r2SCAN+rVV10 predicts that a free-standing (111) slab of monoclinic (P21/c) ZrO2 with 5 cation layers (with 1 × (O added as a peroxide) on each face per 49 Å² cell) (remark: not checked against measurements) has a cation interlayer distance d_1,2, counted from the surface and averaged over the two sides of the slab of 2.832 Å and a cation interlayer distance d_2,3, counted from the surface and averaged over the two sides of the slab of 2.850 Å.
r2SCAN+rVV10 gives a free-standing (010) slab of monoclinic (P21/c) HfO2 with 6 cation layers (bare) (remark: not checked against measurements) a cation interlayer distance d_1,2, counted from the surface and averaged over the two sides of the slab of 2.380 Å, a cation interlayer distance d_2,3, counted from the surface and averaged over the two sides of the slab of 2.642 Å and a cation interlayer distance d_3,4, counted from the surface and averaged over the two sides of the slab of 2.571 Å.